compound; symmetry; method; relative contribution of polar optical phonons to hole scattering in the pure crystal at 900 K [%]; ratio of the maximum p-type power factor along the best axis to the worst-axis power factor at the same carrier concentration (AMSET, 900 K); peak thermoelectric power factor (PF) for holes along the most favorable axis calculated with AMSET at 900 K [μW/(cm K²)]; p-type conductivity at p = 10¹⁹ cm⁻³ and 900 K (AMSET) [S/cm]; μp from AMSET at 900 K and 10¹⁹ holes/cm³ [cm² V⁻¹ s⁻¹]
Ca3HgO4; Pmmn; AMSET without the carriers' screening of phonons (r²SCAN's bands fitted to HSE06's, with spin-orbit coupling); 100; 1000; 23.4; 2; 1
Cu2Ga2TeSe3; C2; AMSET without the carriers' screening of phonons (r²SCAN's bands fitted to HSE06's, with spin-orbit coupling); 93; 1.1; 32.8; 32; 20